First-principles data

compound  symmetry  functional  E_f [eV per atom]
CdHg2MgS4  P-4m2, #115  DFT-r2SCAN  -0.71
Th2PtN2  P-3m1, #164  DFT-r2SCAN  -1.65